{"formula": "Nd2MgZnAs2O2", "sg": "P-4m2", "xc": "HSE06, without spin-orbit coupling", "remark": "4f levels left out", "computed band gap in the cell [eV]": 1.78}